* a-InGaZnO4, In atom (with a share of the trapped electrons; neighbours O at 2.15, 2.16, 2.19 and 2.20 Å; nearest metal Ga at 2.92 Å; 4.7 Å from the defect) at an O vacancy holding one H (charge -1; as H on metal; the missing O was bonded to 2 Ga and 1 Zn; nearest metals Ga at 1.9 Å, Zn at 2.5 Å, Ga at 2.9 Å, Ga at 3.1 Å and In at 3.6 Å): HSE06 ΔSCF on r2SCAN geometries (remark: not checked against measurements; a learned potential made the glass; metals trap two of the electrons, and in HSE06 such forms are almost never as stable as charge +1; includes a lasting rearrangement of the glass; without the cell's charged background, about 0.2 eV higher per unit of positive charge) In 3d BE shift vs. mean In BE of the defect-free film -0.22 eV
* c-In2O3, Te substituting for O (Te_O), charge +2, atom: In with 4 O at 2.05 to 2.17 Å and 1 Te at 2.60 Å, 2.6 Å from the defect: HSE06 ΔSCF on r2SCAN geometries (remark: such values missed their lab check, which had only other elements) In 3d core-level shift relative to the same site in the perfect crystal 1.04 eV, ΔEB(In 3d) relative to the perfect-crystal In site average 1.06 eV
* amorphous oxide with a metal composition of In:Ga:Zn = 3:2:1, In atom (with a share of the trapped electrons; neighbours O at 2.23, 2.23, 2.24 and 2.38 Å; nearest metal In at 2.81 Å; 4.25 Å from the defect) at interstitial H (charge -1; as a hydroxyl; nearest metals Zn at 2.3 Å, Ga at 2.5 Å, In at 2.7 Å, In at 2.7 Å and In at 2.7 Å): HSE06 ΔSCF on r2SCAN geometries (remark: not checked against measurements; a learned potential made the glass; it may ionize in a larger cell; metals trap two of the electrons, and in HSE06 such forms are almost never as stable as charge +1; includes a lasting rearrangement of the glass; without the cell's charged background, about 0.2 eV higher per unit of positive charge) In 3d BE shift vs. mean In BE of the defect-free film -0.28 eV
* amorphous In-Ga-O with In:Ga = 1:2, In atom (with a share of the trapped electrons; neighbours O at 2.10, 2.14, 2.39 and 2.49 Å; nearest metal Ga at 2.75 Å; 1.9 Å from the defect) at an O vacancy (charge 0; the missing O was bonded to 2 In and 1 Ga; nearest metals Ga at 1.6 Å, In at 1.9 Å, In at 2.4 Å, Ga at 3.0 Å and Ga at 3.4 Å): r2SCAN ΔSCF (remark: not checked against measurements; a learned potential made the glass) In 3d BE shift vs. mean In BE of the defect-free film -0.30 eV
* amorphous oxide with a metal composition of In:Ga:Zn = 1:3:2, In atom (with a share of the trapped electrons; neighbours O at 2.10, 2.10, 2.16, 2.43 and 2.59 Å; nearest metal Ga at 2.60 Å; 2.71 Å from the defect) at interstitial H (charge -1; as a hydroxyl; nearest metals Zn at 2.4 Å, In at 2.7 Å, Ga at 2.7 Å, Zn at 2.7 Å and In at 2.8 Å): r2SCAN ΔSCF (remark: not checked against measurements; a learned potential made the glass; metals trap two of the electrons, and in HSE06 such forms are almost never as stable as charge +1; includes a lasting rearrangement of the glass; without the cell's charged background, about 0.2 eV higher per unit of positive charge) In 3d BE shift vs. mean In BE of the defect-free film -0.81 eV
* amorphous In-Zn-O with In:Zn = 1:1, In atom (neighbours O at 2.05, 2.13, 2.14, 2.25, 2.36 and 2.41 Å; nearest metal Zn at 2.92 Å), sample 1, generated by quenching, no defect introduced: r2SCAN ΔSCF (remark: not checked against measurements; a learned potential made the glass) In 3d BE shift vs. mean In BE of the defect-free film -0.16 eV
* amorphous In-Ga oxide (In:Ga = 1:1), In atom (neighbours O at 2.03, 2.06, 2.15, 2.17 and 2.21 Å; nearest metal Ga at 3.17 Å), defect-free, quenched sample 1: LAK ΔSCF on r2SCAN geometries (remark: not checked against measurements; a learned potential made the glass) In 3d BE shift vs. mean In BE of the defect-free film -0.13 eV
* amorphous oxide with a metal composition of In:Ga:Zn = 1:1:2, In atom (neighbours O at 2.05, 2.14, 2.19, 2.22, 2.25 and 2.36 Å; nearest metal Zn at 3.01 Å; 2.95 Å from the defect) at interstitial H (charge +1; as a hydroxyl; nearest metals Zn at 2.4 Å, Zn at 2.6 Å, Zn at 2.9 Å, In at 2.9 Å and In at 3.4 Å): HSE06 ΔSCF on r2SCAN geometries (remark: not checked against measurements; a learned potential made the glass; without the cell's charged background, about 0.2 eV higher per unit of positive charge) In 3d BE shift vs. mean In BE of the defect-free film 0.26 eV